First-principles data

Crystal	Case	Method	Remark	Result
amorphous SiO2 surface with 4.1 OH per nm², after Ru(cymene)(chd) adsorption via H transfer from O-H* to chd, giving O-Ru(cymene)(chd·H)*	reaction Ru(cymene)(chd·H)* + H2 → RuH(cymene)(chd·H)* + H* (with that H on an atom that held the fragment), in-plane cell area 1.45 nm²	HSE06-D3(BJ)//r2SCAN+rVV10	not checked against measurements; a product has no bond to the surface, and might desorb; one patch of a glass that a learned potential made; other bonds change too; the precursor's own reaction is doubtful; the slab has a lower form	energy of the adsorbed products relative to the separated reactants -0.82 eV
pristine Cu(100)	tetrakis(dimethylamido)hafnium adsorbed on a full inhibitor layer of butanethiol (bound by BuSH → C4H9S* + ½ H2; 5.9 per nm²), in-plane cell area 1.01 nm²	rev-vdW-DF2//r2SCAN+rVV10	not checked against measurements	molecular adsorption energy, E(surface + molecule) − E(surface) − E(molecule) -0.61 eV
amorphous HfO2 with 6.7 OH per nm², carrying the product of O-H* + Ru(PhEt)(Et-chd) → O-Ru(PhEt)(Et-chd·H)*	H2 adsorbed, 1.19 nm² cell, gas at 10 Pa	transition-state theory on ωB97M-V//r2SCAN+rVV10	not checked against measurements; one patch of a glass that a learned potential made; the precursor's own reaction is doubtful	log10 θeq of the intact molecule at 250 °C, neglecting reactions -7.4
TiN(111), with a full layer of O in the places of the next N, and H on one O in three, carrying the product of O-H* + CoCp2 → O-Co(C5H5)* + CpH	reaction Co(C5H5)* + H2 → CoH(C5H5)* + H* (with that H on an atom that held the fragment), in-plane cell area 0.93 nm²	r2SCAN+rVV10	the precursor's own reaction is doubtful; the reference surface isn't in its lowest form	final-state (FS) bond length of the new H–O bond 0.99 Å; final-state (FS) bond length of the new Co–H bond 1.52 Å
bare Ru(0001)	reaction Cu(dmap)2 → C10H23CuN2O2* + H* (by C-H scission; Cu(dmap)2 = bis(1-dimethylamino-2-propoxo)copper), 1.57 nm² cell	rev-vdW-DF2//r2SCAN+rVV10	r2SCAN+rVV10 missed its lab check on barriers; other bonds change too; the adsorbed molecule has a nearly broken bond	energy barrier with respect to the adsorbed state 0.74 eV
amorphous MoO3 with 4.1 OH per nm² (a model of molybdenum's native oxide)	H2 adsorbed on a full inhibitor layer of acetic acid (bound by AcOH + OH* → C2H3O2* + H2O; 4.1 per nm²), 1.46 nm² cell	optB88-vdW//r2SCAN+rVV10	r2SCAN+rVV10 missed its lab check on layers' densities and losses; one patch of a glass that a learned potential made; the reference surface relaxed to a lower form	molecular adsorption energy, E(surface + molecule) − E(surface) − E(molecule) -0.09 eV
bare W(110)	MoOCl4 adsorbed on a full inhibitor layer of aniline (bound by aniline → C6H6N* + ½ H2; 2.7 per nm²), less one molecule per cell,, 1.48 nm² cell	transition-state theory on rev-vdW-DF2//r2SCAN+rVV10	not checked against measurements; its electronic state is in doubt; with estimated vibrations	Arrhenius desorption activation energy of the intact molecule at 400 °C 5.37 eV; log10 of the molecular desorption rate constant in s⁻¹ at 250 °C -33.8; log10 of the molecular desorption rate constant in s⁻¹ at 400 °C -22.3; log10 of the molecular desorption rate constant in s⁻¹ at 550 °C -15.0
wurtzite CoO(0001) with 5.7 bridging OH per nm² (a model of native cobalt oxide)	reaction C6H11O* + H* → C6H12O at a full inhibitor layer of 3-hexyne (bound by hexyne + H* → C6H11*; 2.8 per nm²), in-plane cell area 1.40 nm²	transition-state theory on optB88-vdW//r2SCAN+rVV10	r2SCAN+rVV10 missed its lab check on layers' densities and losses; this method nearly closes the oxide's gap	Arrhenius desorption energy E_des of the gaseous product, T = 250 °C 0.83 eV; 250 °C desorption rate constant of the gaseous product, as log10(k/s⁻¹) 10.5